Calculated properties

formula & space group & functional & net magnetic moment [μB/atom] \\
\hline
monoclinic BiAg2F7 & C2/c & r2SCAN+rVV10 & 0.00 \\
tetragonal chromium arsenate & I4_1md & r2SCAN meta-GGA & 0.00 \\
cubic SnPd2Gd & Fm-3m & DFT (PBE) & 0.00 \\
CaNi4P3 & P4/mmm & r2SCAN meta-GGA & 0.00 \\
La2MgNiO6 & R-3 & DFT (PBE) & 0.00 \\
orthorhombic CuMnP & Pnma & DFT (PBE) & 0.00 \\
hexagonal PdLaH3 & P-6m2 & r2SCAN meta-GGA & 0.00 \\
triclinic GdLaCl6 & P-1 & r2SCAN meta-GGA & 0.88 \\